First-principles data

formula	symmetry	theory	remark	formation energy [eV per atom]
Lu$_2$Ba$_3$O$_6$	No. 139	DFT (PBEsol)	-	-3.1
Co$_3$Ta	No. 139	HSE06 hybrid DFT	doubtful: it includes the strain energy of another functional's geometry	0.3
IrNiAg5	Cm	r2SCAN-L	doubtful: it includes the strain energy of another functional's geometry	0.3
PdPtGe	I-4m2	rMS-RPBEl	doubtful: it includes the strain energy of another functional's geometry	-0.5
Cs4Se2TeS3	P1	r2SCAN meta-GGA	-	-1.0
Mg3CdB8	P6/mmm	WC	doubtful: it includes the strain energy of another functional's geometry	0.0
C16N8H48Br3Cl	P1	r2SCAN meta-GGA	-	-0.3
LaYRu2Si2	P4mm	DFT (PBEsol)	-	-0.8
Sc6AsP2Sb2Bi	C2/m	DFT (PBEsol)	-	-1.2
NaLiO2	P63/mmc	WC	doubtful: it includes the strain energy of another functional's geometry	-1.4
HgCd$_5$S$_3$TeSe$_2$	No. 8	optPBE-vdW	doubtful: it includes the strain energy of another functional's geometry	-0.5
WLaB$_4$	No. 65	HSE06 hybrid DFT	doubtful: it includes the strain energy of another functional's geometry	-0.5
Ba$_2$Ge$_2$AsP$_3$	No. 5	PBEsol+D3(BJ)	-	-0.6
PtY$_2$As$_2$	No. 186	PET-OMAD-S (machine-learned potential)	-	-1.4
In$_4$Rh$_2$Ir	No. 166	MACE-MPA-0 (machine-learned potential)	-	-0.3
Zn$_5$S$_2$SeTe$_2$	No. 119	HSE06 hybrid DFT	-	-0.8